DFT results

AlTeI (P2$_{1}$/c, No. 14) by HSE06 hybrid DFT -> magnetic moment per atom 0.00 μ_B/atom